Simulation summary

crystal & symmetry & method & energy of mixing from CsF and KF in the Fm-3m structure [meV/atom] \\
\hline
CsKF2 & P4/mmm & PBEsol & 50.76 \\